{"formula": "CF2 on GaN(0001) with 75% of top Ga sites capped by NH2 and 25% by NH3", "case": "coverage 0.95 × 10¹⁴ cm⁻², molecular state", "xc": "RPBE-D3//r²SCAN+rVV10", "remark": "not checked against measurements; the slab has an unscreened polarization field; at best metastable, as a reacted form is lower in r2SCAN+rVV10", "adsorption energy (negative if bound) [eV]": -0.46}